| crystal | space group | system | functional | result | expt. |
|---|---|---|---|---|---|
| NaZn2AlTe4 | I-42m | - | HISS | theoretical smallest direct gap 2.490 eV; hole mass (harmonic mean over directions) 0.389 m_e; shear modulus (Hill average) 14.78 GPa; Young's modulus (Hill average) 39.58 GPa; elastic constant C11 56.43 GPa; elastic constant C12 32.62 GPa | - |
| rhombohedral BaTiO3 | - | +0.8% (0001) biaxial strain | r2SCANh | theoretical smallest direct gap 4.180 eV | unstrained BaTiO3 (tetragonal, P4mm): smallest direct gap 3.05 eV (single crystal, 298 K, from k^2 extrapolation, optical absorption edge) |